Calculated properties

According to hybrid DFT (HSE06), tetragonal Ag2MnAlTe4 (space group I-4) has a computed spin-resolved band gap (one channel) of 2.59 eV.
According to r2SCAN+U, monoclinic Li2MnV(PO4)2 (space group P2_1/m) has a formation energy from the elements of -2.53 eV/atom.
According to DFT (r2SCAN), tetragonal HfCo2Au (space group P4/mmm) has an interband contribution to ε2 at 3 eV of 30 and an interband contribution to ε2 at 5 eV of 6.4.
According to DFT (r2SCAN), Cr2FeN (space group Cmcm) has a dNN(Cr–N) of 1.97 angstrom and a dNN(Cr–Fe) of 2.59 angstrom.
At the DFT (r2SCAN) level, cubic Zr3NiAl2N (space group Fd-3m) shows a position of the reflectivity dip of 440 nm and a reflectivity at the bottom of the spectral dip of 39 %.
At the DFT (r2SCAN) level, V5W4 (space group P-3m1) shows a C11 of 296 GPa, a C12 of 205 GPa, a C13 of 225 GPa, a C33 of 319 GPa, a C44 of 63.7 GPa and a C14 of -25.5 GPa.
At the DFT (r2SCAN) level, GeO2 (space group Ama2) shows a Bader volume averaged over Ge sites of 7.9 Å3 and a Bader volume averaged over O sites of 18.7 Å3.
According to r2SCAN+rVV10, monoclinic C16H14Cl2N2O2 (space group P2_1/c) has an average Bader charge of C of 0.24 e, an average Bader charge of H of 0.13 e, an average Bader charge of O of -1.26 e, an average Bader charge of N of -1.34 e and an average Bader charge of Cl of -0.25 e.
At the r2SCAN+rVV10 level, C2H4O2N2 (space group P21/c) shows an average Bader charge of C of 1.51 e, an average Bader charge of H of 0.34 e, an average Bader charge of O of -1.25 e and an average Bader charge of N of -0.94 e.
At the r2SCAN shifted to the HSE06 gap level, double perovskite Sr2DySbO6 shows a refractive index at 589 nm nearly normal to the ab plane of 1.89, a real part of the refractive index for E ∥ b at 589 nm of 1.90 and a n (λ = 589 nm, E at 5° to a) of 1.90.
According to DFT (r2SCAN), La8CoNi2Ir (space group P2/m) has a formation energy from the elements of -0.23 eV/atom.
At the DFT (r2SCAN) level, Mg2Pd3Au2 (space group C2/m) shows a minimum Pd–Pd interatomic distance of 2.74 angstrom, a dNN(Mg–Pd) of 2.75 angstrom and a dNN(Mg–Au) of 2.76 angstrom.